B3LYP-D4/C-PCM gives the first intermediate in the aqueous cleavage of the Si-O bond of Si(OSiH3)2(OH)-OSiH3 (a cluster model of SiO2) by water (helped by H2SO4) (3 further explicit waters, etchant at 1 mol/L, its parts already together, associative path; at this point: adduct) a Si-O distance (bond to the leaving group) of 1.748 Å.
B3LYP-D4/C-PCM predicts that the second transition state in the aqueous oxidation of the Ge-Ge bond of Ge(GeH3)F2-GeH3 (a cluster model of germanium) by HO2⁻ (3 further explicit waters, etchant at 1 mol/L, multistep oxidation; at this point: Ge-O forms, Ge-Ge breaks, O-O breaks and H transfer) has a Ge-Ge distance (bond to the leaving group) of 2.605 Å and a magnitude of the imaginary frequency of 503 cm-1.
B2GP-PLYP-D3(BJ)//ωB97X-D3(BJ) predicts that the gas-phase dissociative ionization e⁻ + Rh(thd)(CO)2 → Rh(CO)2⁺ + thd + 2 e⁻ (thd: 2,2,6,6-tetramethyl-3,5-heptanedionato) (remark: not checked against measurements; a ground state's spin is unsure) has a thermochemical threshold energy at 0 K of 12.43 eV.
RPBE-D3//r²SCAN+rVV10 predicts that SiCl4 on the (101) surface of α-cristobalite SiO2 carrying 4.9 F atoms per nm² (coverage 0.61 × 10¹⁴ cm⁻², molecular state) (remark: not checked against measurements) has an adsorption energy (negative if bound) of -0.33 eV.